First-principles data

1. near-interface Ge dangling bond (back bonds: 2 Ge, 1 O) in GeO2 on Ge(001), 0.9 Å into the Ge from interface 1, total charge +1, reaction: Ge-H + H on an anion → bare Ge + H2: DFT-HSE06 (remark: one path at one site in one model; the reactants have a lower arrangement; not checked against measurements) forward barrier 0.89 eV, reaction energy (final less initial state) 0.77 eV
2. pentatitanium trisilicide (Ti5Si3) in P6_3/mcm, silicon-site sodium, rich limits set by the pure elements or spontaneous vacancies, ignoring other compounds: optB86b-vdW on r2SCAN geometries (remark: not checked against measurements) solution energy (Ti-rich, Na from bulk Na) 3.48 eV, solution energy (Si-rich, Na from bulk Na) 5.55 eV
3. Ni(CH3CH(CH2)NC(CH3)NCH(CH3)CH3)(iPr-amd) adsorbed on Al/Ni-terminated NiAl(110), iPr-amd: N,N'-diisopropylacetamidinate: rev-vdW-DF2 shortest bond from adsorbate Ni to surface Ni 2.49 Å, shortest bond from adsorbate Ni to surface Al 2.60 Å, shortest bond from adsorbate C to surface Al 2.13 Å, shortest bond from adsorbate C to surface Ni 2.28 Å, shortest bond from adsorbate N to surface Al 1.98 Å, longest C-C bond length within the adsorbate 1.54 Å
4. wurtzite ZnO with Se on 2.08% of the anion sites, stress-free, Zn48O47Se cell: DFT (LDA) (remark: the same calculation in r2SCAN+rVV10 missed its lab check) optical permittivity perpendicular to c 5.21, optical permittivity along c 5.27
5. amorphous ternary oxide containing indium and gallium in a mole ratio of 1 to 5, O atom (bonded to 1 In and 2 Ga; 3.47 Å from the defect) at interstitial H (charge -1; as a hydroxyl; nearest metals Ga at 2.4 Å, Ga at 2.4 Å, In at 2.5 Å, In at 2.6 Å and Ga at 3.0 Å): DFT-r2SCAN (remark: such values missed their lab check; a learned potential made the glass; metals trap two of the electrons, and in HSE06 such forms are almost never as stable as charge +1) quadrupole coupling C_Q of ¹⁷O 5.93 MHz, field-gradient asymmetry η 0.49
6. NH3 on fluorinated α-Al2O3(1-102) (8.2 terminal and 8.2 bridging F per nm²), coverage 0.82 per nm², intact: HSE06-D3//r2SCAN+rVV10 (remark: not checked against measurements; the surface is metastable, as it has a lower form; a bond of the surface opens) adsorption energy (negative if bound) -1.51 eV
7. low quartz (silicon(IV) oxide), silicon-site carbon next to a vacancy on the oxygen sublattice, charge -1, spin 1/2, about C1 symmetry, nucleus: O with 1 C at 1.38 Å and 1 Si at 1.64 Å, 1.38 Å from the atom with the most spin: r2SCAN on HSE06 geometries (remark: in a test radical the isotropic part was over 25% off the all-electron value) isotropic ¹⁷O hyperfine coupling a -33.8 MHz, axial ¹⁷O hyperfine coupling b (A∥ = a + 2b) -12.4 MHz
8. acac* → CH3C(O)CHC(CH2)O* + H* on the Cu(111) surface, acac: acetylacetonate: r2SCAN+rVV10//rev-vdW-DF2 (remark: the same calculation in rev-vdW-DF2 missed its lab check) activation barrier from the adsorbed reactant 1.05 eV
9. amorphous ternary oxide containing indium and gallium in a mole ratio of 3 to 1, In atom (bonded to 6 O; 3.71 Å from the defect) at an O vacancy holding one H (charge +1; as H on metal; the missing O was bonded to 3 In and 1 Ga; nearest metals In at 2.0 Å, In at 2.2 Å, In at 2.3 Å, Ga at 2.9 Å and In at 3.7 Å): DFT-r2SCAN (remark: not checked against measurements; a learned potential made the glass; without the cell's charged background, about 0.2 eV higher per unit of positive charge; with the core hole its sign may differ) initial-state In 1s binding-energy shift (relative to its element's mean in the defect-free film) -0.01 eV, initial-state In 1s binding-energy shift (relative to the same atom without the defect) -0.09 eV
10. removal of one neutral chlorine atom from BCl3(OH2)⁺ in vacuum to leave BCl2(OH2)⁺: ωB97M-V//ωB97X-D3(BJ) (remark: not checked against measurements) dissociation energy at 0 K 0.40 eV
11. TiO2 (anatase, 8 f.u.) with Ti partially replaced by 1 Ca and 2 Ta, lowest arrangement found, stress-free, space group P1, the ideal anatase cell's axes a ≤ b, single domain at 0 K and fixed strain: DFT (LDA) (remark: the same calculation in r2SCAN+rVV10 missed its lab check; the cell is polar, so this may be a frozen ferroelectric's response) mean static permittivity 44.0, static permittivity along a 39.2, static permittivity along b 71.6, static permittivity along c 21.1
12. a-In2O3, In atom (bonded to 4 O; to 5 O without the defect; 3.70 Å from the defect) at an O vacancy (charge 0; the missing O was bonded to 4 In; nearest metals In at 1.8 Å, In at 2.0 Å, In at 2.6 Å, In at 3.0 Å and In at 3.7 Å): HSE06 on r2SCAN geometries (remark: such values missed their lab check, which had only other elements; a learned potential made the glass; it may ionize in a larger cell) quadrupole coupling C_Q of ¹¹⁵In 218 MHz
13. surface step CH2C(O)CHC(C)O* + O* → CHC(O)CHC(C)O* + OH* on the (111) face of molybdenum: rev-vdW-DF2 (remark: this method missed its lab check) activation barrier from the separately adsorbed reactants 1.44 eV
14. Cr-doped polar orthorhombic Hf0.5Zr0.5O2 (Pca2₁) with Cr on 18.8% of cation sites and charge-compensating vacancies on 4.69% of O sites, stress-free, one quasi-random Hf13Zr13Cr6O61 cell, single domain, axis 1 the long one and 3 along the polarization as counted from fluorite: DFT (LDA) (remark: not checked against measurements; uncertain, as one strain is very soft) piezoelectric constant d33 -5.5 pm/V, piezoelectric constant d31 1.1 pm/V, piezoelectric constant d32 -1.7 pm/V, piezoelectric constant d15 -2.8 pm/V, piezoelectric constant d24 6.6 pm/V
15. interstitial H near the interface of monoclinic ZrO2(001) on amorphous SiO2, 4.7 Å into the monoclinic ZrO2 from interface 1, bonded to 1 O at charge +1, bonded to 3 Zr at charge -1: DFT-HSE06 (remark: one site in one model; the H stays a proton, with its electrons on the stack's own atoms; this method missed its lab check) effective correlation energy U (charge 0) -1.90 eV
16. a-HfO2 slab with 6.7 surface OH per nm², reaction Ru(chd)(CO)3 → Ru(chd)(CO)2* + CO (Ru(chd)(CO)3 = tricarbonyl(1,3-cyclohexadiene)ruthenium), 1.19 nm² cell: rev-vdW-DF2//r2SCAN+rVV10 (remark: r2SCAN+rVV10 missed its lab check on barriers; one patch of a glass that a learned potential made) activation barrier (from the adsorbed state) 1.44 eV, transition-state energy (relative to the separated reactants) 0.60 eV
17. Si(100)-(2×1), with one OH and one H on each dimer, and every OH on the same side of the row, N atom (bonded to 2 C and Ta; N-C 1.45 Å, N-Ta 2.06 Å; one of 4 alike) of intact adsorbed Ta(NMe2)5, coverage 0.85 per nm²: r2SCAN on r2SCAN+rVV10 geometries Bader charge of N (ground state) -1.26 e, Bader charge of N (with the core hole, counting its charge) -1.19 e, adsorbate's gain of Bader electrons with the core hole (which overstates the charge transfer) 0.12, range of the initial-state N 1s shifts over the like atoms (highest less lowest) 0.13 eV
18. a free-standing (110) film of 4 cation layers cut from rutile (P42/mnm) SnO2, 2×1 cell, with 1 NH3 taken up on each face per 43 Å² cell: r2SCAN+rVV10 (remark: not checked against measurements) surface stress along the cell's 6.40 Å edge (positive if tensile) 2.54 N/m, surface stress perpendicular to the cell's 6.40 Å edge (positive if tensile) -0.13 N/m, magnitude of the shear surface stress along the cell's 6.40 Å edge 0.00 N/m
19. gas-phase dissociation Hhfac⁻ → CF3C(OH)CHCO + CF3⁻, parent molecule: hexafluoroacetylacetone (enol): ωB97M-V//ωB97X-D3(BJ) (remark: not checked against measurements) dissociation energy at 0 K 3.63 eV
20. the aqueous cleavage of the Si-O bond of Si(OH)2F-OSi(OH)3 (a cluster model of SiO2) by water (helped by F⁻), 3 further explicit waters, etchant at 1 mol/L, associative path: r2SCAN-D4/SMD//B3LYP-D4 (remark: this method missed its lab check) Gibbs energy of the reactant complex relative to the separated reactants (25 °C) -24.5 kJ/mol, Gibbs energy of the first intermediate relative to the separated reactants (adduct, 25 °C) 7.4 kJ/mol, Gibbs energy of the second transition state relative to the separated reactants (H transfer, 25 °C) 14.7 kJ/mol, Gibbs energy of the second intermediate relative to the separated reactants (adduct, 25 °C) 12.1 kJ/mol, Gibbs energy of the third transition state relative to the separated reactants (Si-O breaks and H transfer, 25 °C) 36.8 kJ/mol, Gibbs energy of the product complex relative to the separated reactants (25 °C) -9.7 kJ/mol
21. moly disilicide (MoSi2) in I4/mmm: DFT-r2SCAN (remark: not checked against measurements) bulk ballistic conductance per area at 300 K (along [110]) 0.113 ×10¹⁵ S/m²
22. wurtzite AlN in P63mc, Ge on Al's site, charge +1: DFT-r2SCAN distance from Ge to N (the 3 nearest N) 1.88 Å, stretching force constant between Ge and N (the 3 nearest N) 12.7 eV/Å², distance from Ge to N (the 4th nearest N) 1.89 Å, stretching force constant between Ge and N (the 4th nearest N) 11.9 eV/Å²
23. single Bi atom on freestanding pristine monolayer 1H-WSe2, where it lands, in a periodic sheet of 81 atoms: HSE06+rVV10 on r2SCAN+rVV10 geometries highest filled level relative to the vacuum (on the atom's side) -5.36 eV, lowest empty level relative to the vacuum (on the atom's side) -3.48 eV
24. gas-phase reaction Si2Cl6 → Si(SiCl3)Cl2 + Cl: ωB97M(2)//PBE0-D3(BJ) bond dissociation enthalpy at 298 K 450.2 kJ/mol